pristine W(110), H2O adsorbed on a full inhibitor layer of benzaldehyde (bound by benzaldehyde → C7H5O* + ½ H2; 2.0 per nm²), 1.48 nm² cell; RPBE//r2SCAN+rVV10 (remark: r2SCAN+rVV10 missed its lab check on layers' densities and losses; includes a rearrangement of the surface); non-dissociative adsorption energy (negative if bound) 0.32 eV
pristine Ru(0001), bis(ethylcyclopentadienyl)ruthenium adsorbed on a full inhibitor layer of 1,2,4-triazole (bound by triazole → C2H3N3*; 3.8 per nm²), 1.57 nm² cell; optB88-vdW//r2SCAN+rVV10 (remark: not checked against measurements); non-dissociative adsorption energy (negative if bound) -0.96 eV
amorphous SiO2 with 4.1 OH per nm², carrying the product of O-H* + MoCp2H2 → O-MoH(C5H5)2* + H2, H2 adsorbed, 1.45 nm² cell; r2SCAN+rVV10 (remark: not checked against measurements; one patch of a glass that a learned potential made; the precursor's own reaction is doubtful; the slab has a lower form); non-dissociative adsorption energy (negative if bound) -0.14 eV
NH2/NH-terminated amorphous Si3N4 (4.3 NH2/nm², 4.3 NH/nm²), HfCl4 adsorbed on a full inhibitor layer of hexafluoroacetylacetone (enol) (bound by Hhfac + NH2* → C5HO2F6* + NH3; 1.7 per nm²), less one molecule per cell,, 1.16 nm² cell; r2SCAN+rVV10 (remark: not checked against measurements; one patch of a glass that a learned potential made; the slab has a lower form); non-dissociative adsorption energy (negative if bound) -1.86 eV
a-Al2O3 with a surface OH coverage of 7.2 per nm², bis(tert-butylimido)bis(dimethylamido)molybdenum adsorbed on a full inhibitor layer of (dimethylamino)trimethylsilane (bound by SiMe3(NMe2) + H* → SiC3H9* + C2H7N; 2.7 per nm²), less one molecule per cell,, 1.11 nm² cell; optB88-vdW//r2SCAN+rVV10 (remark: not checked against measurements; crowded by its periodic images; one patch of a glass that a learned potential made; the slab has a lower form); non-dissociative adsorption energy (negative if bound) -1.51 eV